Task: estimate the r2SCAN meta-GGA result for As in place of Si at the coincidence heterointerface of tetragonal MoSi2(110) and N-terminated 2H (wurtzite) AlN(000-1) (1 solute per 0.71 nm², 4:9 surface unit cell match, twist angle 0.1°, AlN strain -2.8% and -3.1%) (remark: not checked against measurements; an idealized interface, with no sites tried inside the AlN; the conductor would break within itself first; the fracture surfaces are metastable).
Answer: ΔE_FS of a substitutional solute, bulk MoSi2 site to MoSi2 fracture surface (negative if bound) -1.83 eV

Task: estimate the r2SCAN meta-GGA result for P substituting for Si at the coincidence interface of tetragonal MoSi2(110) with Ti(0001) (areal solute density 1/0.71 nm⁻², commensurate 4:9 surface cells, θ = 0.1°, ε(Ti) = 2.8%, 2.5%) (remark: not checked against measurements; an idealized interface, with no sites tried inside the Ti; a lower structure may exist; a lower, rearranged form isn't counted; the conductor would break within itself first).
Answer: free-surface segregation energy from a substitutional site in bulk MoSi2, solute on the Ti fracture surface (negative if bound) -1.32 eV

Task: estimate the r2SCAN meta-GGA result for Al in place of Mo at the MoSi2(110) (tetragonal) / TiN(111) (Ti-terminated) coincidence interface (1 solute per 0.71 nm², 4:9 surface unit cell match, twist angle 0.1°, TiN strain 0.9% and 0.6%) (remark: not checked against measurements; an idealized interface, with no sites tried inside the TiN; the conductor would break within itself first).
Answer: impurity segregation energy to the cleaved TiN face from substitutional solution in bulk MoSi2 (negative favours segregation) -2.09 eV